Simulation summary

Compound; Symmetry; System; Method; Remark; Scandium-45 isotropic hyperfine constant [MHz]; (A∥ − a_iso)/2 for the ⁴⁵Sc nucleus [MHz]
HfZrO4; Pc; (Sc_{Hf} + Sc_{Hf}) complex, polar orthorhombic phase, Hf and Zr in alternate (001) planes, charge -1, spin 1/2, about C1 symmetry, nucleus: Sc with 7 O at 2.11 to 2.31 Å, part of the defect, 2.15 Å from the atom with the most spin; PBEsol on HSE06 geometries; "transition-metal guests' couplings missed their lab check; this charge is never the stable one"; -11.7; -0.26